DFT results

| formula | symmetry | system | method | density of electronic states g(E) within roughly 0.4 eV on either side of the Fermi level [states/eV per atom] |
|---|---|---|---|---|
| Ag3Al5 | P3m1, No. 156 | Zn_Ag (site 2 of 6), 16.7% Zn-doped | LDA | 0.362 |